According to PET-OMat-S (machine-learned potential), ScPdF6 (P-1, no. 2) has a bulk modulus K of 20 GPa. According to r2SCAN+D3(BJ), BaGaSi (P-6m2, no. 187) has an E_f of -0.6 eV per atom. According to r2SCAN meta-GGA, SrCaSi4 (P-3m1) has an E_f of -0.4 eV per atom. At the DFT-LDA level, Zr2Ag2AlGa (P-6m2, no. 187) (remark: doubtful: it includes the strain energy of another functional's geometry) shows a ΔH_mix relative to ZrAgAl (P-6m2) and ZrAgGa (P-6m2) of -0.921 meV atom⁻¹. At the HSE06 hybrid DFT level, SrCa2F6 (P-31m, no. 162) (under biaxial strain of +1.6% in the (0001) plane, other dimensions fixed) shows an average nearest-neighbour interatomic distance of 2.307 angstrom, a shortest F–neighbor distance in the first coordination shell of 2.284 angstrom and a longest F–neighbour distance in the first coordination sphere of 2.489 angstrom. At the HSEsol+SOC level, Mg2BeS3 (Cc, no. 9) shows a calculated E_gap of 4.2 eV. According to r2SCAN meta-GGA, RhPt2Cu (Pmmm, no. 47) has a volume per atom of 14 Å^3/atom. According to PBEsol+DMFT, KSrRhH6 (F-43m) (+1% biaxial strain in the (110) plane) has a maximum dynamically screened moment of a d shell in the paramagnetic state of 0.011 μ_B and a max. d-shell μ_inst of 1.052 μ_B. At the DFT (PBEsol) level, AgTe2 (C2/c, no. 15) shows a volume per atom of 26 Å^3/atom. According to DFT (PBEsol), NaSe2F2 (C2/m, no. 12) (remark: without LO-TO splitting) has a top zone-centre optical mode of 411 cm⁻¹. According to PET-MAD-S 1.6 (machine-learned potential), Zr2N2S (I4/mmm, no. 139) has an E_f of -1.8 eV per atom. Measurements on MgSnO3 (phase not stated) find an optical gap of 3.38 eV (film, direct allowed, spray-deposited from 1:1 Mg:Sn solution, annealed at 500 C, Tauc plot). According to LDA+U, magnesium metastannate (Pnma, no. 62) has a calculated E_gap of 2.3 eV. At the DFT (PBEsol) level, Ba4O3F (Pm-3m) shows a VRH Poisson's ratio of 0.289, a polycrystalline longitudinal elastic wave velocity v_l of 4.425 km s⁻¹, a speed of sound (shear waves, polycrystal) of 2.409 km s⁻¹ and a Debye temperature from elastic constants of 292.6 K. As measured, WO3 (P21/c) has a band gap of 2.8 eV (approximate). At the HSE06 hybrid DFT level, tungsten trioxide (Pm-3m, no. 221) shows a calculated E_gap of 1.7 eV. At the PET-OMat-S (machine-learned potential) level, LaPdSi (I4_1md, no. 109) (uniaxially strained by +1.5% along [110]) shows a lowest ω_opt(Γ) (< 0 if imaginary) of 57.43 cm⁻¹. At the PET-OMat-S (machine-learned potential) level, BaRhCoP2 (I-4m2, no. 119) shows a c44 of 37.87 GPa, a VRH Poisson's ratio of 0.310, a polycrystalline longitudinal elastic wave velocity v_l of 4.288 km s⁻¹, a speed of sound (shear waves, polycrystal) of 2.249 km s⁻¹ and a Debye temperature from elastic constants of 279.8 K. At the HSE06 hybrid DFT level, Ba2Bi2O2Te3 (C2/m, no. 12) shows a calculated E_gap of 1.7 eV. At the DFT (PBEsol) level, NbW2CN2 (Cm) (remark: without LO-TO splitting) shows a top zone-centre optical mode of 676 cm⁻¹. At the DFT (PBEsol) level, zinc metastannate (Amm2, no. 38) (remark: doubtful) shows a harmonic mean of the directional hole effective masses of 1.423 m0. According to HSE06 hybrid DFT, Na2AcYS4 (P2/m, no. 10) (at a pressure of 1.5 GPa) has an a-axis lattice constant of 6.974 angstrom, a b-axis length of 4.127 angstrom, a c lattice constant of 7.178 angstrom, a volumetric mass density of 4.194 g/cm3, an average nearest-neighbour interatomic distance of 2.828 angstrom and a shortest Y–neighbor distance in the first coordination shell of 2.749 angstrom. At the PET-OMat-S (machine-learned potential) level, Ti4TaWAl6 (C2/m, no. 12) shows a volume per atom of 16 Å^3/atom. At the HISS level, La3CuSnSe7 (P6_3, no. 173) (under biaxial strain of -2.4% in the (0001) plane) shows a calculated minimum direct band gap of 2.398 eV. According to HSE06 hybrid DFT, LiIn2BiI6 (R3, no. 146) has a lowest ω_opt(Γ) (< 0 if imaginary) of 18.69 cm⁻¹. At the optB88-vdW level, TiMoPd (P4/nmm, no. 129) (constrained to the VMoPd lattice) shows a DOS within ~0.2 eV of E_F of 0.612 states/eV per atom. At the HSE06 hybrid DFT level, RbCdInI6 (P312, no. 149) shows a calculated E_gap of 2.7 eV. At the SevenNet-l3i5 (machine-learned potential) level, RbTlI2O6 (Pm, no. 6) (constrained to the KRbI2O6 lattice) (remark: without LO-TO splitting) shows a top zone-centre optical mode of 751 cm⁻¹. At the HSE06 hybrid DFT level, RbLiMg3O4 (Cm, no. 8) shows a calculated E_gap of 5.2 eV. According to optB88-vdW, In2Al5Sb7 (R3m, no. 160) has an effective mass of electrons of 0.06 m0. At the PBEsol+D3(BJ) level, CaSbO2Cl (P2_1/m, no. 11) shows an effective mass of electrons of 0.74 m0. According to HSE03+SOC, FrYO2 (P6_3/mmc, no. 194) has a volume per atom of 19 Å^3/atom. According to HISS, Pb5Se4Te (C2/m) (+0.75% uniaxial strain along [001]) has a volume per atom of 30 Å^3/atom. At the DFT (PBEsol) level, ordered ZnSe0.125Te0.875 (P3m1, no. 156) (under biaxial strain of -3% in the (10-10) plane) (remark: without LO-TO splitting) shows a top zone-centre optical mode of 235 cm⁻¹.